Simulation summary

MgCd4S4Se (No. 44)
functional: DFT (PBEsol)
compression modulus: 59 GPa

Ca2SnSiP4 (I-4)
functional: SOGGA11
remark: doubtful: it relaxed to a cell whose proportions differ from the given one's by over 8%
atomic volume: 23.5 A^3/atom